Relaxed structures from a DFT study of the reaction H* + Br* → HBr(g) (recombinative desorption) at neighbouring atoms of two dimers in one row (Ge-H and Sn-Br) on otherwise H-covered Ge(001)-2×1

They can include metastable forms and reference structures, such as a clean host or a free molecule. Learned potentials proposed many of the starting structures, and made any amorphous part.

A slab (BrGe111H47Sn), relaxed in r2SCAN+rVV10 with the first 64 atoms held:
160
Lattice="16.001 0 0 0 16.001 0 0 0 25" pbc="T T F"
H 2 0.829 6
H 6 0.829 6
H 10.001 0.829 6
H 14.001 0.829 6
H 2 3.171 6
H 6 3.171 6
H 10.001 3.171 6
H 14.001 3.171 6
H 2 4.829 6
H 6 4.829 6
H 10.001 4.829 6
H 14.001 4.829 6
H 2 7.171 6
H 6 7.171 6
H 10.001 7.171 6
H 14.001 7.171 6
H 2 8.83 6
H 6 8.83 6
H 10.001 8.83 6
H 14.001 8.83 6
H 2 11.172 6
H 6 11.172 6
H 10.001 11.172 6
H 14.001 11.172 6
H 2 12.83 6
H 6 12.83 6
H 10.001 12.83 6
H 14.001 12.83 6
H 2 15.172 6
H 6 15.172 6
H 10.001 15.172 6
H 14.001 15.172 6
Ge 2 2 7
Ge 6 2 7
Ge 10.001 2 7
Ge 14.001 2 7
Ge 2 6 7
Ge 6 6 7
Ge 10.001 6 7
Ge 14.001 6 7
Ge 2 10.001 7
Ge 6 10.001 7
Ge 10.001 10.001 7
Ge 14.001 10.001 7
Ge 2 14.001 7
Ge 6 14.001 7
Ge 10.001 14.001 7
Ge 14.001 14.001 7
Ge 0 2 8.414
Ge 4 2 8.414
Ge 8.001 2 8.414
Ge 12.001 2 8.414
Ge 0 6 8.414
Ge 4 6 8.414
Ge 8.001 6 8.414
Ge 12.001 6 8.414
Ge 0 10.001 8.414
Ge 4 10.001 8.414
Ge 8.001 10.001 8.414
Ge 12.001 10.001 8.414
Ge 0 14.001 8.414
Ge 4 14.001 8.414
Ge 8.001 14.001 8.414
Ge 12.001 14.001 8.414
Ge 4.026 0.002 9.818
Ge 7.973 -0.001 9.826
Ge 12.031 -0.001 9.823
Ge 15.972 0.002 9.819
Ge 4.031 4 9.822
Ge 7.969 4 9.822
Ge 12.036 4 9.819
Ge 15.972 4 9.822
Ge 4.027 7.998 9.818
Ge 7.973 8.002 9.826
Ge 12.031 8.001 9.823
Ge 15.972 7.999 9.819
Ge 4.031 12.001 9.826
Ge 7.968 12.001 9.826
Ge 12.026 12 9.83
Ge 15.967 12.001 9.823
Ge 1.999 0 11.149
Ge 2.001 4 11.15
Ge 10.005 4 11.142
Ge 1.999 8 11.149
Ge 10.004 8.008 11.16
Ge 1.998 12.001 11.15
Ge 9.993 12 11.166
Ge 10.004 15.992 11.16
Ge 5.993 0.009 11.309
Ge 14.005 0.004 11.313
Ge 5.998 4 11.319
Ge 14.003 4 11.318
Ge 5.993 7.991 11.309
Ge 14.005 7.996 11.313
Ge 6.002 12.001 11.327
Ge 13.999 12 11.324
Ge 2.001 2 12.513
Ge 10.005 2.003 12.508
Ge 2.002 6 12.513
Ge 10.005 5.997 12.508
Ge 1.997 10 12.512
Ge 9.997 10.006 12.543
Ge 1.997 14.001 12.512
Ge 9.996 13.994 12.543
Ge 5.999 2.003 12.782
Ge 14.005 2.001 12.78
Ge 5.999 5.998 12.782
Ge 14.005 5.999 12.78
Ge 5.977 9.983 12.77
Ge 14.007 9.989 12.776
Ge 5.977 14.018 12.771
Ge 14.007 14.011 12.776
Ge 0.119 2 14.072
Ge 3.882 1.999 14.074
Ge 8.122 2.023 14.064
Ge 11.886 2.003 14.067
Ge 0.119 6 14.071
Ge 3.882 6 14.074
Ge 8.122 5.977 14.063
Ge 11.886 5.997 14.067
Ge 8.075 9.901 14.069
Ge 0.117 9.998 14.072
Ge 3.873 9.999 14.076
Ge 11.904 9.991 14.083
Ge 0.117 14.002 14.072
Ge 3.873 14.001 14.076
Ge 11.904 14.01 14.083
Ge 8.075 14.1 14.07
Ge 0.751 0.001 15.335
Ge 3.246 0 15.337
Ge 11.252 0.011 15.339
Ge 8.757 0.055 15.343
Ge 0.752 4 15.333
Ge 3.248 4 15.334
Ge 8.759 4 15.333
Ge 11.253 4 15.333
Ge 8.756 7.945 15.343
Ge 0.751 7.999 15.334
Ge 3.246 7.999 15.337
Ge 11.251 7.989 15.339
Ge 0.75 12 15.331
Ge 3.247 12 15.338
Ge 11.431 12.001 15.393
Sn 8.761 12 15.464
H 0.211 0 16.775
H 3.782 -0.001 16.778
H 8.211 0.04 16.779
H 11.787 0.022 16.781
H 0.215 4 16.774
H 3.783 4.001 16.776
H 8.216 4 16.771
H 11.792 4 16.773
H 0.211 7.998 16.775
H 3.783 8.001 16.778
H 8.21 7.959 16.779
H 11.786 7.98 16.781
H 0.211 11.999 16.772
H 3.783 12 16.778
H 12.07 12.001 16.789
Br 7.861 11.995 17.815
